| Formula | Space group | Functional | R at λ = 450 nm [%] | R at λ = 550 nm [%] | R at λ = 633 nm [%] | R at λ = 650 nm [%] |
|---|---|---|---|---|---|---|
| BaRhN | P42/mmc | r2SCAN | 40 | 30 | 44 | 46 |
| CaYRu2Si2 | P4mm | r2SCAN | 38 | 48 | 49 | 49 |